First-principles data

[PBE] GdRhBe in Pnma: net spin moment = 0.00 μB/atom
[PBE] cesium tetrafluoroberyllate in F-43m: net spin moment = 0.00 μB/atom